Computed values

With PBE0-D3(BJ)//ωB97X-D3(BJ), we obtain for the gas-phase dissociative ionization e⁻ + InMe2(SiH3) → InMe2 + SiH3⁺ + 2 e⁻ (remark: not checked against measurements) a thermochemical threshold at 0 K of 10.82 eV.
Calculations on a Cl atom (in Cl2In; bonded to In) of reacted InCl3 (split into Cl2In (on Ir) and Cl (on Ir)) on bare Ir(111) (coverage 0.98 per nm²) with PBEsol ΔSCF on r2SCAN+rVV10 geometries (remark: not checked against measurements; other products may be lower; a charge-transfer final state, so the main line may lie higher) yield a ΔBE(Cl 2p3/2) vs. Cl bonded to In in InCl3(g) (adsorbate-free surface work function Φ added) of -2.42 eV.
With ωB97M-V//ωB97X-D3(BJ), we obtain for the gas-phase ion-pair formation e⁻ + SnCl2(thf) → SnCl2⁻ + THF⁺ + e⁻ (thf: tetrahydrofuran) (remark: not checked against measurements) a thermochemical threshold at 0 K of 8.52 eV.
With r2SCAN+rVV10//rev-vdW-DF2, we obtain for the reaction CH2CHCHCHO* + O* → CH2CHCHCO* + OH* on the Rh(111) surface (remark: the same calculation in rev-vdW-DF2 missed its lab check; the slab's lower magnetic state isn't used) an Ea relative to separately adsorbed reactants of 1.38 eV.
Calculations on the reaction [C4H9O3P]H* + MoF6 → [C4H9O3P]MoF5* + HF at a full inhibitor layer of butylphosphonic acid (bound by BuPO3H2 + OH* → PC4H10O3* + H2O; 3.4 per nm²), less one molecule per cell, on amorphous SiO2 with 4.1 OH/nm² (slab cell with a surface area of 1.45 nm²) with optB88-vdW//r2SCAN+rVV10 (remark: not checked against measurements; a higher saddle may lie on the way; from a constrained structure, not a true saddle; one patch of a glass that a learned potential made; the products lie above the transition state; the slab has a lower form; the top may be a constrained point on the way into the layer) yield a saddle-point energy relative to the isolated reactants of -0.28 eV.
Calculations on an anatase cell of 8 TiO2 units with calcium replacing 1 of the titanium atoms and 2 H in the interstices (lowest-energy configuration found, zero stress) with DFT (LDA) (remark: the same calculation in r2SCAN+rVV10 missed its lab check; these methods wrongly put other TiO2 phases below rutile) yield a ΔE vs. rutile of -18.8 meV per formula unit.
With DFT (r2SCAN), we obtain for the Σ75 (7-51)[11-2] symmetric tilt grain boundary in bcc W (remark: not checked against measurements) an ideal work of separation referenced to relaxed pristine surfaces of 4.92 J m⁻² and a work of cohesion of the perfect crystal across the grain-boundary planes of 7.66 J m⁻².
Calculations on the aqueous-phase hydrolysis of the In-Sb linkage by H3O⁺ in the InCl2(H2O)-SbH2 cluster representing InSb (microsolvated by 3 additional H2O, c(etchant) = 1 mol/L, bond hydrolysis) with LC-ωPBE-D3(BJ)/SMD//B3LYP-D4 (remark: this method missed its lab check; the change with temperature is unreliable; the metal has fewer neighbors than in many solids, so may react far more easily than its film; the metal may hold too few waters; ωB97M-V's barriers on metals are below measured ones) yield a log10 of the per-bond transition state theory rate in s⁻¹ at 80 °C in 1 M etchant of -2.2 and a log10 of the per-bond transition state theory rate in s⁻¹ at 160 °C in 1 M etchant of -1.3.
With r2SCAN ΔSCF on r2SCAN+rVV10 geometries, we obtain for a surface Hf atom (bonded to 5 O, and to O of the adsorbate; 0.8 Å below the adsorbate-free surface's top heavy atom) beside intact adsorbed MeOH on bare monoclinic HfO2(001) (coverage 0.95 per nm²) (remark: its lab check passed, but had no case like this; the surface is metastable, as it has a lower form; its calibration, in a metal, may not carry over; at best metastable, as a reacted form is lower; less sure for a transition metal in a compound) a BE(Hf 4f7/2) relative to E_vac of the surface prior to adsorption (single-line experimental calibration) of 22.23 eV.
Calculations on an O atom (bonded to 2 Ga and 1 Zn; 2.94 Å from the defect) at an O vacancy (charge +2; the missing O was bonded to 2 In and 2 Ga; nearest metals Ga at 2.2 Å, In at 2.3 Å, In at 2.5 Å, Ga at 2.8 Å and Zn at 3.3 Å) in amorphous InGaZnO_x (In/Ga/Zn molar ratio 4/1/1) with DFT (r2SCAN) (remark: not checked against measurements; a learned potential made the glass; includes a lasting rearrangement of the glass; without the cell's charged background, about 0.2 eV higher per unit of positive charge; with the core hole its sign may differ) yield an initial-state O 1s core-level binding energy shift relative to the O average in the defect-free film of -0.07 eV and an initial-state chemical shift of the O 1s XPS binding energy from the same atom's defect-free value of 0.13 eV.
With RPBE ΔSCF on r2SCAN+rVV10 geometries, we obtain for a B atom (in B2H5; bonded to 3 H and B, and to 3 Mo of the surface) of reacted B2H6 (split into B2H5 (on Mo) and H (on Mo)) on bare Mo(110) slab (at a coverage of 0.89/nm²) (remark: not checked against measurements; other products may be lower) a binding-energy shift ΔEB of the B 1s level from that of B bound to 4 H and one B in gaseous B2H6 after addition of the adsorbate-free surface's work function φ of -3.19 eV.
Calculations on an interstitial F atom in rock-salt magnesium oxide (at the global minimum of its migration energy profile) with DFT-PBEsol (remark: not checked against measurements) yield a principal value of the isotropic elastic dipole tensor, P, for q = -1 and EF = E_VBM (positive = expansive) of 19.0 eV.